First-principles data

Calculations on gaseous HfCl2(OiPr)⁻ (singlet, anion of: dichloro(isopropoxo)hafnium) with ωB97X-D3(BJ) yield an energy of zero-point vibrations of 2.708 eV.